Calculated properties

## PbZn4S3Se2 (I-4m2, no. 119)
DD-r2SCANH results
calculated lowest direct band-gap energy E_dir: 2.309 eV

## InSeS (P2_1/c, no. 14)
PBEsol results
calculated energy band gap: 1.16 eV

## TiPt3Al5 (Imm2, no. 44), ε_[100] = +1%, uniaxial
r2SCAN results
unit-cell parameter a: 4.260 Å
unit-cell parameter b: 12.46 Å
c lattice constant: 5.931 Å
density ρ: 8.099 g/cm³
average nearest-neighbor distance: 2.560 Å
d_min(Ti–first shell): 2.564 Å

## Ir5NiSe8 (F-43m)
MACE-MPA-0 (machine-learned potential) results
remark: without LO-TO splitting
highest Γ-point phonon frequency: 247 cm-1

## VRu7 (Fm-3m, no. 225)
HISS results
cell volume per atom: 13.1 A^3/atom

## Co2Pt2Fe (Imm2)
r2SCAN results
remark: doubtful: it includes the strain energy of another functional's geometry
ΔEf: -0.14 eV per atom

## C4H4GaI3N2 (P-1, no. 2), (001) plane strained biaxially by +1.6%, remaining dimensions unchanged
r2SCAN+D3(BJ) results
electron effective mass m*: 5.14 m0

## YScZr6Cu4 (I4mm)
HSEsol results
cell volume per atom: 19.5 A^3/atom

## HfRuNi4 (F-43m)
PET-OMat-S (machine-learned potential) results
ΔEf: -0.28 eV per atom

## Sr4ZnO5 (I4, no. 79)
PBEsol results
remark: doubtful
hole effective mass (harmonic mean over directions): 1.440 m0

## C12H12S4 (P2_1/c, no. 14)
LDA results
electron effective mass m*: 4.01 m0

## PbMg2ZnSe4 (Pm)
TASK results
calculated lowest direct band-gap energy E_dir: 3.066 eV

## CdCo2AsP (I4mm, no. 107)
PBEsol results
ΔEf: -0.23 eV per atom

## TiTaRe4 (F-43m)
SevenNet-0 (machine-learned potential) results
remark: without LO-TO splitting
highest Γ-point phonon frequency: 269 cm-1

## NaBaVF6 (P312, no. 149), (0001)-plane biaxial strain: -0.5%
LDA results
cell volume per atom: 15.1 A^3/atom

## FeV2S4 (C2/m)
PBEsol results
DOS near EF (about ±0.2 eV): 0.700 states/eV per atom
spin polarization near the Fermi level: -15.47 %
Voigt–Reuss–Hill shear modulus: 88.76 GPa
E_Hill: 215.2 GPa
largest local magnetic moment (spin contribution): 0.686 μ_B
ν (Hill average): 0.212

## Ca7Bi3O2 (I4/mmm, no. 139)
HSEsol results
DOS near EF (about ±0.4 eV): 0.325 states/eV per atom

## ZrCo6P4 (P-6m2, no. 187), (10-10)-plane biaxial strain: +2.4%
LDA results
calculated energy band gap: 0.00 eV

## TaRh2Al5 (Cm, no. 8)
HSE06 results
calculated energy band gap: 0.00 eV

## ScZn3AlO6 (R3m), at 4.5 GPa
AM05 results
calculated lowest direct band-gap energy E_dir: 2.192 eV

## FeRh4AuGa2 (P4/mmm, no. 123), (001) plane strained biaxially by +3%, remaining dimensions unchanged
HSE06 results
DOS near EF (about ±0.2 eV): 0.314 states/eV per atom
spin polarization near the Fermi level: -18.90 %
largest local magnetic moment (spin contribution): 3.692 μ_B

## WPt3 (R-3m)
r2SCAN results
second-order elastic constant C33: 466.0 GPa
second-order elastic constant C44: 69.93 GPa
ν (Hill average): 0.380
isotropic aggregate VP: 4.244 km/s
transverse wave speed cT in a polycrystalline solid: 1.865 km/s
Debye temperature ΘD from the average sound velocity: 252.2 K

## CsRbV2N4 (F-43m)
PBEsol results
cell volume per atom: 17.6 A^3/atom

## MgHgO2 (Pmmn)
r2SCAN results
calculated energy band gap: 0.00 eV